Sc3SnB5 (P-6m2) was studied in DFT-PBE, where its magnetic moment equals 0.00 μ_B/atom. CsMgAs (P4/nmm) was studied in DFT-PBE, where its V/N equals 32.4 A^3/atom. FeCo6Ga (P-6m2) was studied in DFT (r2SCAN), where its magnetic moment equals 1.64 μ_B/atom. Within DFT (r2SCAN), K2TcF6 (P-3m1) is found to have a crystal density of 3.62 g/cm^3, an energy relative to the most stable decomposition products of -135 meV/atom and a cohesive energy Ec of 4.33 eV/atom. Within r²SCAN+rVV10, Ba2Ir (P-3m1) is found to have a highest magnetic moment on any atom of 0.01 Bohr magnetons, a saturation magnetisation μ_0M_s of 0.01 T and a magnitude of the spin polarization at the Fermi level of 1 %. pseudobrookite-type Ga2TiO5 was studied in hybrid DFT (HSE06), where its calculated band gap Eg equals 4.63 eV. perovskite FeTiO3 was studied in r²SCAN+U, where its highest magnetic moment on any atom equals 3.45 Bohr magnetons, its saturation magnetisation μ_0M_s equals 0.00 T and its energy of the lowest non-ferromagnetic order relative to the ferromagnetic state equals -17 meV per magnetic atom. As measured, FeTiO3 (R-3) has an ordered moment of 4 μB (for Fe, approximate, neutron diffraction). LaPt2Si2 (P4/nmm) (nonmagnetic calculation) was studied in DFT-PBE, where its crystal density equals 10.50 g/cm^3, its cohesive energy Ec equals 6.00 eV/atom and its total density of states (TDOS) at EF equals 0.55 per eV per atom. Within r²SCAN+rVV10, CuNbS3 (Pnma) is found to have a largest principal effective mass of holes of 6.16 m_e, a density of states effective mass of holes mdh of 2.81 m_e, a VB1–VB2 splitting at the VBM of 0.10 eV and a smallest energy separation to the next band among states near the valence band maximum of 0.00 eV. Within DFT-PBE, BaRh2B2 (I4/mmm) is found to have a crystal density of 6.86 g/cm^3, an energy relative to the most stable decomposition products of -43 meV/atom, a cohesive energy Ec of 5.66 eV/atom and a total density of states (TDOS) at EF of 0.23 per eV per atom. Ca2CuZn2Sb3 (P-3m1) was studied in hybrid DFT (HSE06), where its magnetic moment equals 0.00 μ_B/atom. Within r²SCAN+U, LiTiSi2O6 (C2/c) is found to have a magnetic moment of 0.00 μ_B/atom. Bi2MgS4 (R-3m) was studied in HSE06+D3, where its calculated band gap Eg equals 1.63 eV. TmOBr (P4/nmm) was studied in DFT-PBE, where its crystal density equals 6.45 g/cm^3 and its energy relative to the most stable decomposition products equals 8 meV/atom. Within DFT (r2SCAN), orthorhombic MnNiGe (Pnma) is found to have a calculated band gap Eg of 0.00 eV. Within DFT (r2SCAN), La2MoO6 (P21/c) is found to have an E_form of -3.08 eV/atom. GdPtSb (F-43m) was studied in DFT (r2SCAN), where its K0 equals 104 GPa. Within DFT-PBE, CrTi2O6 (C2/c) is found to have a crystal density of 3.97 g/cm^3 and a total density of states (TDOS) at EF of 0.10 per eV per atom. Within DFT (r2SCAN), Au2O3 (Fdd2) is found to have a crystal density of 11.08 g/cm^3, an energy relative to the most stable decomposition products of -46 meV/atom and a cohesive energy Ec of 3.22 eV/atom. Experimentally, it has a density of 11.33 g/cm³. Zr2FeAl3 (R-3m) was studied in DFT-PBE, where its highest magnetic moment on any atom equals 1.92 Bohr magnetons, its saturation magnetisation μ_0M_s equals 0.19 T, its magnitude of the spin polarization at the Fermi level equals 7 % and its energy of the lowest non-ferromagnetic order relative to the ferromagnetic state equals 6 meV per magnetic atom. Lu2BeZrO6 (Cmc21) was studied in hybrid DFT (HSE06), where its V/N equals 11.3 A^3/atom. HfFe2Be3 (P6/mmm) was studied in DFT (r2SCAN), where its crystal density equals 7.55 g/cm^3, its energy relative to the most stable decomposition products equals 137 meV/atom, its cohesive energy Ec equals 4.62 eV/atom and its total density of states (TDOS) at EF equals 0.54 per eV per atom. Hf2CoCu (Fm-3m) was studied in DFT-PBE, where its E_form equals -0.24 eV/atom. CsCdAs (P63/mmc) was studied in DD-RSH-CAM with spin-orbit coupling, where its calculated bandgap difference (lowest direct − fundamental, DD-RSH-CAM) equals 0.00 eV.